Relaxed structures from a DFT study of Ga2O3 (R-3c); corundum-type structure, in shear on (0001) along [1-100]

They can include metastable forms, forms that only their symmetry keeps from distorting, and reference structures, such as a clean host or a free molecule. Many lattices were held, and may come from another functional.

The crystal (Ga2O3), relaxed in r2SCAN with its shear strain held at 1.4% and its other strains free:
{"group": "C2/c", "cell": {"a": 8.66, "b": 4.989, "c": 5.302, "beta": 122.18}, "sites": [["Ga", "8f", 0.106, 0.2499, 0.0663], ["O", "4e", 0, 0.4466, 0.25], ["O", "8f", 0.1519, 0.0985, 0.7503]]}

The crystal (Ga2O3), relaxed in r2SCAN with its shear strain held at 3.5% and its other strains free:
{"group": "C2/c", "cell": {"a": 8.679, "b": 4.979, "c": 5.258, "beta": 121.36}, "sites": [["Ga", "8f", 0.107, 0.25, 0.5665], ["O", "4e", 0, 0.4466, 0.75], ["O", "8f", 0.1523, 0.0987, 0.2509]]}

The crystal (Ga2O3), relaxed in r2SCAN with its shear strain held at 7% and its other strains free:
{"group": "C2/c", "cell": {"a": 8.716, "b": 4.963, "c": 5.192, "beta": 119.94}, "sites": [["Ga", "8f", 0.1087, 0.2504, 0.5672], ["O", "4e", 0, 0.4467, 0.75], ["O", "8f", 0.1533, 0.0988, 0.252]]}

The crystal (Ga2O3), relaxed in r2SCAN with its shear strain held at 10.5% and its other strains free:
{"group": "C2/c", "cell": {"a": 8.766, "b": 4.943, "c": 5.137, "beta": 118.5}, "sites": [["Ga", "8f", 0.1108, 0.2511, 0.5686], ["O", "4e", 0, 0.4466, 0.75], ["O", "8f", 0.1546, 0.0987, 0.2539]]}

The crystal (Ga2O3), relaxed in r2SCAN with its shear strain held at 14% and its other strains free:
{"group": "C2/c", "cell": {"a": 8.835, "b": 4.916, "c": 5.096, "beta": 117.05}, "sites": [["Ga", "8f", 0.1135, 0.2526, 0.5707], ["O", "4e", 0, 0.4463, 0.75], ["O", "8f", 0.1567, 0.0975, 0.2574]]}

The crystal (Ga2O3), relaxed in r2SCAN with its shear strain held at 17.5% and its other strains free:
{"group": "C2/c", "cell": {"a": 8.931, "b": 4.882, "c": 5.07, "beta": 115.62}, "sites": [["Ga", "8f", 0.1166, 0.2451, 0.0741], ["O", "4e", 0, 0.0536, 0.25], ["O", "8f", 0.1595, 0.4046, 0.7629]]}

The crystal (Ga2O3), relaxed in r2SCAN with its shear strain held at 15.75% and its other strains free:
{"group": "C2/c", "cell": {"a": 8.881, "b": 4.9, "c": 5.081, "beta": 116.33}, "sites": [["Ga", "8f", 0.115, 0.2537, 0.5723], ["O", "4e", 0, 0.4463, 0.75], ["O", "8f", 0.158, 0.0965, 0.26]]}

The crystal (Ga2O3), relaxed in r2SCAN with its shear strain held at 14.87% and its other strains free:
{"group": "C2/c", "cell": {"a": 8.859, "b": 4.908, "c": 5.088, "beta": 116.69}, "sites": [["Ga", "8f", 0.1143, 0.2532, 0.5716], ["O", "4e", 0, 0.4464, 0.75], ["O", "8f", 0.1574, 0.097, 0.2587]]}

The crystal (Ga2O3), relaxed in r2SCAN with its shear strain held at 24.5% and its other strains free:
{"group": "C2/c", "cell": {"a": 9.133, "b": 4.811, "c": 5.062, "beta": 112.6}, "sites": [["Ga", "8f", 0.1226, 0.2404, 0.0825], ["O", "4e", 0, 0.0531, 0.25], ["O", "8f", 0.1658, 0.4107, 0.7781]]}

The crystal (Ga2O3), relaxed in r2SCAN with its shear strain held at 28% and its other strains free:
{"group": "C2/c", "cell": {"a": 9.217, "b": 4.782, "c": 5.078, "beta": 110.95}, "sites": [["Ga", "8f", 0.1251, 0.239, 0.0873], ["O", "4e", 0, 0.0528, 0.25], ["O", "8f", 0.1691, 0.4145, 0.7875]]}

The crystal (Ga2O3), relaxed in r2SCAN with its shear strain held at 21% and its other strains free:
{"group": "C2/c", "cell": {"a": 9.035, "b": 4.845, "c": 5.06, "beta": 114.14}, "sites": [["Ga", "8f", 0.1198, 0.2426, 0.0781], ["O", "4e", 0, 0.0535, 0.25], ["O", "8f", 0.1626, 0.4075, 0.77]]}

The crystal (Ga2O3), relaxed in PBEsol with its shear strain held at 1.4% and its other strains free:
{"group": "C2/c", "cell": {"a": 8.682, "b": 5.002, "c": 5.306, "beta": 122.25}, "sites": [["Ga", "8f", 0.1063, 0.2499, 0.5673], ["O", "4e", 0, 0.4474, 0.75], ["O", "8f", 0.1515, 0.099, 0.2502]]}

The crystal (Ga2O3), relaxed in PBEsol with its shear strain held at 3.5% and its other strains free:
{"group": "C2/c", "cell": {"a": 8.7, "b": 4.993, "c": 5.261, "beta": 121.42}, "sites": [["Ga", "8f", 0.1073, 0.2499, 0.5675], ["O", "4e", 0, 0.4475, 0.75], ["O", "8f", 0.1519, 0.0993, 0.2505]]}

The crystal (Ga2O3), relaxed in PBEsol with its shear strain held at 7% and its other strains free:
{"group": "C2/c", "cell": {"a": 8.735, "b": 4.977, "c": 5.194, "beta": 120.0}, "sites": [["Ga", "8f", 0.1089, 0.2502, 0.5682], ["O", "4e", 0, 0.4475, 0.75], ["O", "8f", 0.1528, 0.0997, 0.2514]]}

The crystal (Ga2O3), relaxed in PBEsol with its shear strain held at 10.5% and its other strains free:
{"group": "C2/c", "cell": {"a": 8.782, "b": 4.958, "c": 5.138, "beta": 118.56}, "sites": [["Ga", "8f", 0.1109, 0.2509, 0.0694], ["O", "4e", 0, 0.4473, 0.25], ["O", "8f", 0.1541, 0.0997, 0.7529]]}

The crystal (Ga2O3), relaxed in PBEsol with its shear strain held at 14% and its other strains free:
{"group": "C2/c", "cell": {"a": 8.846, "b": 4.933, "c": 5.094, "beta": 117.1}, "sites": [["Ga", "8f", 0.1134, 0.2521, 0.5714], ["O", "4e", 0, 0.4472, 0.75], ["O", "8f", 0.156, 0.0991, 0.2557]]}

The crystal (Ga2O3), relaxed in PBEsol with its shear strain held at 17.5% and its other strains free:
{"group": "C2/c", "cell": {"a": 8.933, "b": 4.902, "c": 5.065, "beta": 115.65}, "sites": [["Ga", "8f", 0.1163, 0.246, 0.0745], ["O", "4e", 0, 0.053, 0.25], ["O", "8f", 0.1586, 0.4024, 0.7603]]}

The crystal (Ga2O3), relaxed in PBEsol with its shear strain held at 24.5% and its other strains free:
{"group": "C2/c", "cell": {"a": 9.137, "b": 4.828, "c": 5.053, "beta": 112.66}, "sites": [["Ga", "8f", 0.1222, 0.2413, 0.0822], ["O", "4e", 0, 0.0526, 0.25], ["O", "8f", 0.1648, 0.4076, 0.7744]]}

The crystal (Ga2O3), relaxed in PBEsol with its shear strain held at 28% and its other strains free:
{"group": "C2/c", "cell": {"a": 9.225, "b": 4.796, "c": 5.066, "beta": 111.04}, "sites": [["Ga", "8f", 0.1247, 0.2397, 0.0869], ["O", "4e", 0, 0.0522, 0.25], ["O", "8f", 0.168, 0.4109, 0.783]]}

The crystal (Ga2O3), relaxed in PBEsol with its shear strain held at 21% and its other strains free:
{"group": "C2/c", "cell": {"a": 9.034, "b": 4.865, "c": 5.052, "beta": 114.18}, "sites": [["Ga", "8f", 0.1193, 0.2437, 0.0783], ["O", "4e", 0, 0.053, 0.25], ["O", "8f", 0.1616, 0.4047, 0.7668]]}

The crystal (Ga2O3), relaxed in RPBE with its shear strain held at 1.4% and its other strains free:
{"group": "C2/c", "cell": {"a": 8.848, "b": 5.096, "c": 5.42, "beta": 122.17}, "sites": [["Ga", "8f", 0.1064, 0.2499, 0.0673], ["O", "4e", 0, 0.4465, 0.25], ["O", "8f", 0.1519, 0.0985, 0.7507]]}

The crystal (Ga2O3), relaxed in RPBE with its shear strain held at 3.5% and its other strains free:
{"group": "C2/c", "cell": {"a": 8.87, "b": 5.086, "c": 5.375, "beta": 121.34}, "sites": [["Ga", "8f", 0.1075, 0.25, 0.5676], ["O", "4e", 0, 0.4464, 0.75], ["O", "8f", 0.1524, 0.0986, 0.2518]]}

The crystal (Ga2O3), relaxed in RPBE with its shear strain held at 7% and its other strains free:
{"group": "C2/c", "cell": {"a": 8.915, "b": 5.067, "c": 5.31, "beta": 119.94}, "sites": [["Ga", "8f", 0.1096, 0.2504, 0.5686], ["O", "4e", 0, 0.4461, 0.75], ["O", "8f", 0.1536, 0.0984, 0.254]]}

The crystal (Ga2O3), relaxed in RPBE with its shear strain held at 10.5% and its other strains free:
{"group": "C2/c", "cell": {"a": 8.974, "b": 5.043, "c": 5.257, "beta": 118.52}, "sites": [["Ga", "8f", 0.1121, 0.2513, 0.5707], ["O", "4e", 0, 0.4456, 0.75], ["O", "8f", 0.1553, 0.0976, 0.2573]]}

The crystal (Ga2O3), relaxed in RPBE with its shear strain held at 14% and its other strains free:
{"group": "C2/c", "cell": {"a": 9.058, "b": 5.014, "c": 5.221, "beta": 117.09}, "sites": [["Ga", "8f", 0.1153, 0.2531, 0.074], ["O", "4e", 0, 0.4453, 0.25], ["O", "8f", 0.1578, 0.0959, 0.7625]]}

The crystal (Ga2O3), relaxed in RPBE with its shear strain held at 21% and its other strains free:
{"group": "C2/c", "cell": {"a": 9.26, "b": 4.947, "c": 5.199, "beta": 114.11}, "sites": [["Ga", "8f", 0.1221, 0.2423, 0.5832], ["O", "4e", 0, 0.0549, 0.75], ["O", "8f", 0.1644, 0.4104, 0.2784]]}

The crystal (Ga2O3), relaxed in RPBE with its shear strain held at 17.5% and its other strains free:
{"group": "C2/c", "cell": {"a": 9.159, "b": 4.98, "c": 5.202, "beta": 115.63}, "sites": [["Ga", "8f", 0.1188, 0.2446, 0.0783], ["O", "4e", 0, 0.0549, 0.25], ["O", "8f", 0.1609, 0.407, 0.7697]]}

The crystal (Ga2O3), relaxed in RPBE with its shear strain held at 19.25% and its other strains free:
{"group": "C2/c", "cell": {"a": 9.212, "b": 4.963, "c": 5.199, "beta": 114.88}, "sites": [["Ga", "8f", 0.1205, 0.2434, 0.0807], ["O", "4e", 0, 0.055, 0.25], ["O", "8f", 0.1626, 0.4086, 0.7739]]}
